Computed values

Ruddlesden-Popper SnBa₂O₄ was studied in r²SCAN for the defects, against the other code's G0W0 band edges, where its p-type doping limit above the G0W0 VBM equals 1.19 eV and its n-type dopability limit EC − EF (EC from one-shot GW) equals 0.10 eV.